Computed values

Within r²SCAN, Ba2Zn4InGa3 (space group P-4m2) is found to have a spectral position of the reflectivity minimum of 670 nm and a R_min at the reflectivity dip of 50 %. Within r²SCAN, YbRu2P2 (space group I4/mmm) is found to have a spectral position of the reflectivity minimum of 690 nm and a R_min at the reflectivity dip of 40 %. Within r²SCAN, IrZnIn2 (space group P63/mmc) is found to have a spectral position of the reflectivity minimum of 740 nm and a R_min at the reflectivity dip of 40 %. La2RhAu (space group R-3m) was studied in r²SCAN, where its spectral position of the reflectivity minimum equals 430 nm and its R_min at the reflectivity dip equals 44 %. Within r²SCAN, Sc3Zn9Al2 (space group Immm) is found to have a spectral position of the reflectivity minimum of 420 nm and a R_min at the reflectivity dip of 49 %. Mo2RhIr (space group Pmm2) was studied in r²SCAN, where its spectral position of the reflectivity minimum equals 660 nm and its R_min at the reflectivity dip equals 56 %. MnCo4Ga3 (space group Pmmm) was studied in r²SCAN, where its spectral position of the reflectivity minimum equals 480 nm and its R_min at the reflectivity dip equals 44 %. SrAg2Au (space group Cmcm) was studied in r²SCAN, where its spectral position of the reflectivity minimum equals 530 nm and its R_min at the reflectivity dip equals 60 %.